Calculated properties

Crystal	Symmetry	Case	Functional	Remark	Result
FeCo2NiPd	P1	-	WC	-	density of electronic states g(E) within roughly 0.4 eV on either side of the Fermi level 1.017 states/eV per atom; spin polarisation in the vicinity of the Fermi level -60.92 %; maximum spin magnetic moment on a single atom 2.647 μ_B
ordered Hf₀.₈Zr₀.₂S₂	C2/m, No. 12	+1.5% shear strain between [010] and [001]	rev-vdW-DF2	-	harmonic average of the effective mass of holes over crystal directions 0.708 m0; strain energy per atom 0.805 meV atom⁻¹; τ 0.783 GPa
ordered Sn₀.₂Ge₀.₈Te	Cm, No. 8	+2% uniaxial strain along [100], other dimensions held	PBEsol	doubtful	electron effective mass m* 0.21 m0
ordered Zr₀.₅Ti₁.₅B	Cm, No. 8	-	HSE06	-	density of electronic states g(E) within roughly 0.4 eV on either side of the Fermi level 0.517 states/eV per atom
YScTi₂V₂Ir₄	C222, No. 21	-4.5% biaxial strain in the (001) plane	MACE-MPA-0 (machine-learned potential)	doubtful: it relaxed to a cell whose proportions differ from the given one's by over 8%	strain energy per atom 45.76 meV atom⁻¹; average in-plane normal stress (+ tensile, − compressive) -8.717 GPa
La₂NiGa₁₀	I4/mmm, No. 139	+1% biaxial strain in the (100) plane	PET-OMAD-S (machine-learned potential)	-	mean atomic volume 18.8 Å^3/atom
Al5P2AsSb2	Imm2	at 1.5 GPa	PBEsol	-	harmonic average of the effective mass of holes over crystal directions 0.247 m0
RhAl₃	P6₃/mmc, No. 194	-	r2SCAN	-	mean atomic volume 15.2 Å^3/atom
sulphur trioxide (SO₃)	P2₁/c, No. 14	+2% uniaxial strain along [001], other dimensions held	r²SCAN+D3(BJ)	-	calculated band gap Eg 6.17 eV
Sc₂SnTeSe₄	P1, No. 1	-	Hartree-Fock	-	calculated Eg^dir 6.979 eV
PuCo3	R-3m	-	rVV10	doubtful	magnetic moment 0.41 μB per atom
HgInPSe	R3m, No. 160	-	HSEsol	-	calculated Eg^dir 0.489 eV
HfTiNi2Si2	R3m	-	PBEsol	-	formation enthalpy -0.83 eV per atom
CsAcSe2	P63/mmc	-	SCAN+rVV10	-	mean atomic volume 38.0 Å^3/atom
P₃Se₄	R-3m, No. 166	-	rVV10	-	mean atomic volume 21.7 Å^3/atom
Cd₅HgS₅Te	P3m1, No. 156	-	HSE06	-	formation enthalpy -0.60 eV per atom
Lu₂CN₂O₂	P-3m1, No. 164	-	PBEsol	-	stiffness matrix element C13 97.04 GPa; stiffness matrix element C33 268.5 GPa; stiffness matrix element C44 12.43 GPa; polycrystalline Poisson's ratio ν (Hill average) 0.396
β-tungsten	-	-1% uniaxial strain along [110]	spline MEAM (force field)	-	strain energy per atom 1.086 meV atom⁻¹; uniaxial stress σ (positive in tension) -2.211 GPa
Pt6Cu8SnPb	P-1	-1.5% biaxial strain in the (001) plane	r²SCAN+rVV10	-	density of electronic states g(E) within roughly 0.4 eV on either side of the Fermi level 0.319 states/eV per atom
RhLi7	Fm-3m	-	SG4	-	bulk modulus B0 28 GPa
HfTa₂VO₈	C222, No. 21	-	r2SCAN	-	mean atomic volume 13.1 Å^3/atom
CaHfNb₂O₈	I-4m2, No. 119	-	HSE06+BSE	-	EB of the lowest-lying direct exciton 0.626 eV; spectral reflectance at 589 nm 12.19 %; refractive index at 589 nm 2.073
cesium cyanide (CsCN)	Pmmn, No. 59	-	r²SCAN+SOC	-	mean atomic volume 31.4 Å^3/atom
C₆H₆N₂OS₂	P2₁, No. 4	-	SevenNet-0+D3(BJ) (machine-learned potential)	doubtful: it relaxed to a cell whose proportions differ from the given one's by over 8%	softest optical mode frequency at q = 0 (negative if unstable) 56.68 cm⁻¹
Pd₃InSn₂	P-6m2, No. 187	-	AM05	-	calculated band gap Eg 0.00 eV
Mo₃Se₄Te₂	P-6m2, No. 187	-	rev-vdW-DF2	-	formation enthalpy -0.51 eV per atom
Mn₂CoSi	F-43m, No. 216	-	PBEsol	-	mean atomic volume 10.7 Å^3/atom
SbTeSe₄	C2/c, No. 15	+1.5% biaxial strain in the (001) plane	HSE06+D3(BJ)	-	density of electronic states g(E) within roughly 0.4 eV on either side of the Fermi level 0.327 states/eV per atom
C₄H₁₂Cl₂CoN₂₀	P4nc, No. 104	at 16 GPa	r2SCAN	-	maximum spin magnetic moment on a single atom 0.856 μ_B
Ti₇AlN₂	Fm-3m, No. 225	-	PET-MAD-S 1.6 (machine-learned potential)	-	polycrystalline longitudinal sound velocity 7.136 km/s; transverse elastic wave velocity in the polycrystal 3.587 km/s; Debye temperature (elastic) 494.9 K
La4Se3	R-3m	-	r²SCAN+rVV10	-	density of electronic states g(E) within roughly 0.2 eV on either side of the Fermi level 0.879 states/eV per atom
TaSi2	Pnma	on the lattice of MoSi2	PBEsol	-	density of electronic states g(E) within roughly 0.4 eV on either side of the Fermi level 0.472 states/eV per atom